Compound & System & Functional & Remark & Calculated Eg(charged) − Eg(neutral) for the undoped host with as many extra electrons in jellium [eV] & Increase in the optical gap ΔEg,opt (undoped host, equal electron density in jellium) [eV] & Electron effective mass from the plasma frequency (undoped host in jellium, same n) [mₑ] & Unscreened plasma frequency of the undoped host with the same number of electrons in a jellium background [eV] \\
\hline
InGaZnO4 (R3m) with Nb on 11.1% of the Ga sites (1.4×10²¹ cm⁻³) & crystal with Ga and Zn in separate layers, periodic array of neutral dopants, at the undoped r2SCAN lattice, site symmetry m, no spin-orbit coupling & LAK on r2SCAN geometries & the same calculation in HSE06 missed its lab check; another form is close in energy, and other methods may prefer it & 0.017 & 1.343 & 0.465 & 2.01 \\
Sn-doped GaN (P63mc, 1.39% of Ga sites substituted, 6.1×10²⁰ cm⁻³) & periodic neutral impurities, r2SCAN lattice of the undoped host, spin-orbit coupling neglected & r2SCAN & the same calculation in HSE06 missed its lab check & -0.012 & 1.079 & 0.370 & 1.51 \\